Simulation summary

polar orthorhombic HfO₂ (space group 29) with cation-site Mg at 3.12% and compensating O vacancies on 1.56% of the O sublattice, (001)-oriented film at +1% biaxial strain, single Hf₃₁MgO₆₃ special quasirandom structure by HSE06 on r²SCAN+rVV10 geometries (remark: not checked against measurements) -> calculated band gap (counting any defect levels) 5.35 eV
non-polar orthorhombic (Pbcn) HfO2 with Sn on 6.25% of the cation sites, stress-free, one quasi-random Hf30Sn2O64 cell by HSE06 on r²SCAN+rVV10 geometries (remark: not checked against measurements) -> calculated band gap (counting any defect levels) 6.10 eV
Ca:ZrO₂ in the antipolar Pbca phase, 3.12 cation% Ca, with compensating V_O on 1.56% of O sites, epitaxially strained to the (001) plane of the polar phase at 0% biaxial strain, in its own lowest-energy orientation, single Zr₃₁CaO₆₃ SQS by HSE06 on r²SCAN+rVV10 geometries (remark: not checked against measurements) -> calculated band gap (counting any defect levels) 5.19 eV
rock salt Al0.75Sc0.25N with Ca on 2.08% of the cation sites and Zr on 2.08% of the cation sites, stress-free, one quasi-random Al34Sc12ZrCaN48 cell by HSE06 on r²SCAN+rVV10 geometries (remark: this method missed its lab check) -> calculated band gap (counting any defect levels) 2.56 eV
a 5-layer stack of MoS2 in AbA BcB CbC BcB AbA stacking, sites lettered from the bottom, anions in capitals by rev-vdW-DF2 (remark: not checked against measurements) -> calculated band gap 0.94 eV
polar o-phase Hf₀.₅Zr₀.₅O₂ (Pca2_1) doped with Al on 6.25% of cation sites, with 1.56% of the O sites vacant for charge compensation and a further 1.56% vacant uncompensated, stress-free, Hf₁₅Zr₁₅Al₂O₆₂ SQS supercell, one configuration by DFT (LDA) (remark: not checked against measurements) -> calculated band gap (counting any defect levels) 1.18 eV
AlN (wurtzite), Er content 25% of cation sites, stress-free, Al₃₆Er₁₂N₄₈ SQS supercell, one configuration by DFT (LDA) (remark: the same calculation in HSE06 missed its lab check; 4f levels left out) -> calculated band gap (counting any defect levels) 3.04 eV
wurtzite AlN with B on 16.7% of the cation sites, (0001) film at -3% biaxial strain, one quasi-random Al40B8N48 cell by HSE06 on r²SCAN+rVV10 geometries (remark: this method missed its lab check) -> calculated band gap (counting any defect levels) 5.48 eV